Calculated properties

According to DFT-r2SCAN, a (2 0 1) slab of orthorhombic RhErP [No. 62] has a surface energy of 1.53 J/m2. According to r2SCAN+rVV10, natisite-type TiLi2SiO5 has a density-of-states mass of the electrons of 4.65 mₑ, a density-of-states mass of the holes of 1.64 mₑ, an electrons' least distance to the next band, among the states near their edge of 0.00 eV, an electron mass in the lightest direction of 2.23 mₑ, an electron mass in the heaviest direction of 7.91 mₑ and a distance from the electrons' edge to the other spin's of 0.00 eV. At the r2SCAN, from the elastic constants level, hexagonal CrGe2 [No. 180] shows a longitudinal sound speed of a polycrystal of 4.48 km/s, a shear sound speed of a polycrystal of 2.85 km/s and a Debye temperature from the elastic constants of 375 K. At the DFT-HSE06 level, orthorhombic CuC2O2N4H [No. 19] shows a calculated band gap of 1.92 eV. According to DFT-r2SCAN, a (0 0 1) slab of orthorhombic V5Si [No. 65] has a surface energy of 2.38 J/m2. At the r2SCAN+rVV10 level, monoclinic AuCsSiS3 [No. 12] shows a volume of 28.0 Å³/atom. At the DFT-HSE06 level, rhombohedral In4CdP4S [No. 160] shows a net moment of 0.00 μB/atom. At the the study of a defect in HSE06 (in r2SCAN's lattice) level, a Ni atom occupying an Al lattice site (Ni_{Al}) in tetragonal ordered In0.5Al0.5P [No. 115] shows a defect's acceptor level by HSE06, above the valence-band top of 0.38 eV and a defect's deepest level by HSE06, from the nearer band edge of 0.39 eV. At the DFT-r2SCAN level, interstitial He in rock-salt ScBi [Fm-3m] (remark: in a cell of 16 atoms) shows a binding energy of one added He atom of -1.91 eV and a volume that one added He atom takes up of 10.8 Å³. According to r2SCAN+rVV10, monoclinic In2CuAgTe2Se2 [No. 5] has a volume of 28.6 Å³/atom. At the r2SCAN+rVV10 level, a neutral vacant Se site (Va_{Se}) in tetragonal ordered Cd0.5Zn0.5Se [No. 115] shows a change of the net moment by a vacancy of 0.00 μB. At the DFT-r2SCAN level, monoclinic Al4Sc2Ba6O15 [No. 13] shows a net moment of 0.00 μB/atom.